crystal & space group & system & theory & remark & result \\
\hline
Li2MgSnSe2S2 & Pc & - & PBE0 & doubtful: it includes the strain energy of another functional's geometry & formation energy referenced to the Pc phases of Li2MgSnS4 and Li2MgSnSe4 -0.818 meV per atom \\
Ag2Te2S & C2/m & (010) slab, thickness t = 6.4 Å & DFT (PBEsol) & - & mean nearest-neighbour distance 2.502 Å; height difference between the highest and lowest nuclei in the film 5.320 Å; smallest interatomic separation 2.361 Å \\
Sn2GeSi & Cm & neutral Si vacancy (site 3 of 3), 24-atom cell & r2SCAN meta-GGA & - & mean outward relaxation of the nearest neighbours around the defect -0.253 Å; maximum displacement of a host atom from its unrelaxed position 0.495 Å \\
ZrPdSn & Pnma & - & HSE06 hybrid DFT & - & N(E) within ~0.4 eV of E_F 0.540 states/eV per atom \\